Computed values

[HSE06 on r2SCAN geometries] amorphous In-Zn-O with In:Zn = 1:2, O atom (bonded to 1 In and 3 Zn at 1.96 to 2.13 Å), non-defective cell, melt-quench realization 6 (remark: such values missed their lab check; a learned potential made the glass): ¹⁷O quadrupole coupling constant (C_Q) = 3.61 MHz